reaction Co(tmeda)Cl2* → Co(CH3N(CH3)CH2CHN(CH3)CH3)Cl2* + H* on Si-terminated CoSi2(111) precovered with 16.1 Si per nm², 1.49 nm² cell, tmeda: tetramethylethylenediamine by optB88-vdW//rev-vdW-DF2 (remark: the same calculation in rev-vdW-DF2 missed its lab check on clean surfaces' barriers; only an estimate, as no saddle converged; a reactant or product has no intact minimum) => E_TS − E(gas-phase reactant) -1.00 eV
HCHO* → HCO* + H* on Cp-precovered Ir(111) (1.9 Cp/nm²), lateral cell area: 1.61 nm² by RPBE//rev-vdW-DF2 (remark: the layer has a lower arrangement that the search missed; any barrier to entering the layer is left out; the saddle is mainly another motion than the bond's breaking) => E_TS − E(gas-phase reactant) -0.06 eV
conversion of adsorbed (CH₃)₂NNH₂ to adsorbed CH₃N(CH₂)NH₂ plus adsorbed hydrogen on Ru(0001) covered beforehand by 1.3 DMPD per nm², 1.59 nm² cell, dmpd: 2,4-dimethylpentadienyl by rev-vdW-DF2 (remark: this method missed its lab check on clean surfaces' barriers; any barrier to entering the layer is left out) => E_TS − E(gas-phase reactant) -0.88 eV
the reaction NbF5* → NbF4* + F* on Si-terminated NbSi2(10-12) precovered with 3.3 N(CH3)2 per nm², 1.53 nm² cell by rev-vdW-DF2 (remark: this method missed its lab check on clean surfaces' barriers; the surface itself rearranges; the search may have missed a lower arrangement of the layer) => E_TS − E(gas-phase reactant) -0.88 eV, change in apparent activation energy relative to the clean surface, both measured from the gas phase -0.19 eV
reaction Si3H8* → SiH3SiH2* + SiH3* on Ru/Si-terminated CsCl-type RuSi(110) precovered with 3.1 PF3 per nm², lateral cell area: 0.97 nm² by r²SCAN+rVV10//rev-vdW-DF2 (remark: the same calculation in rev-vdW-DF2 missed its lab check on clean surfaces' barriers; the saddle has no imaginary mode on a rigid slab; the barrier may be too low, as DFT didn't follow the whole path) => E_TS − E(gas-phase reactant) -1.52 eV, change in apparent activation energy relative to the clean surface, both measured from the gas phase 1.36 eV
H₂O₂* dissociation to OOH* + H* on (CH₃)₃CN/Mo(110) with 2.9 (CH₃)₃CN species/nm², lateral cell area: 1.75 nm² by RPBE//rev-vdW-DF2 (remark: only an estimate, as no saddle converged; a reactant or product has no intact minimum) => E_TS − E(gas-phase reactant) 0.08 eV
the reaction Ni(tmeda)Cl2* → Ni(CH3N(CH2)CH2CH2N(CH3)CH3)Cl2* + H* on Al/Ni-terminated NiAl(110) precovered with 7.3 CH3 per nm², 1.64 nm² cell, tmeda: tetramethylethylenediamine by r²SCAN+rVV10//rev-vdW-DF2 (remark: the same calculation in rev-vdW-DF2 missed its lab check on clean surfaces' barriers; any barrier to entering the layer is left out; may be bound too weakly, as this method favours another spin; further bonds break past the saddle) => E_TS − E(gas-phase reactant) 0.47 eV
SiH₂Cl₂* → SiH₂Cl* + Cl* on I-precovered, Si-terminated Mo₃Si(110) (5.9 I/nm²), lateral cell area: 1.35 nm² by RPBE//rev-vdW-DF2 (remark: the saddle has no imaginary mode on a rigid slab; the layer rearranges into a higher form than its reference, and a lower one may exist; any barrier to entering the layer is left out; DFT didn't follow the whole path) => E_TS − E(gas-phase reactant) 3.10 eV
the reaction HCHO* → CH2* + O* on Rh(111) precovered with 1.9 (Cp) per nm², 1.57 nm² cell by RPBE//rev-vdW-DF2 (remark: any barrier to entering the layer is left out) => E_TS − E(gas-phase reactant) 0.85 eV
the reaction SiH3CH3* → CH3* + SiH3* on Co/Si-terminated CoSi(100) precovered with 8.5 Cl per nm², 1.17 nm² cell by optB88-vdW//rev-vdW-DF2 (remark: the same calculation in rev-vdW-DF2 missed its lab check on clean surfaces' barriers; the saddle has no imaginary mode on a rigid slab; the layer rearranges into a higher form than its reference, and a lower one may exist) => E_TS − E(gas-phase reactant) 2.91 eV
the reaction H2* → 2 H* on Ni/Si-terminated NiSi(010) (axes b < a < c) by RPBE//rev-vdW-DF2 => E_TS − E(gas-phase reactant) 0.50 eV
Al(CH₃)₂Cl* → Al(CH₃)₂* + Cl* on O-precovered, Al-terminated RuAl(100) (16.7 O/nm²), lateral cell area: 1.07 nm² by RPBE//rev-vdW-DF2 (remark: the layer has a lower arrangement that the search missed; the surface itself rearranges; counts from the reactant's rearranged layer; any barrier to entering the layer is left out) => E_TS − E(gas-phase reactant) -1.29 eV